Computed values

amorphous InGaZnO4 of low density (4.75 g/cm³), Ga atom (bonded to 4 O at 1.82 to 1.95 Å), defect-free, quenched sample 6 / r2SCAN with semicore states (remark: such values missed their lab check; a learned potential made the glass) / ⁷¹Ga C_Q: -25.1 MHz